Compound & System & Method & Remark & b(⁹¹Zr) (axial hf coupling, A∥ = a + 2b) [MHz] \\
\hline
baddeleyite (ZrO2) & complex formed by zirconium-site yttrium and zirconium-site scandium (YZr–ScZr), charge -1, spin 1/2, about C1 symmetry, nucleus: Zr with 7 O at 2.06 to 2.19 Å, 2.18 Å from the atom with the most spin & r²SCAN on HSE06 geometries & this charge is never the stable one; the isotropic part lacks core polarization; in a test radical the isotropic part was over 25% off the all-electron value & 0.53 \\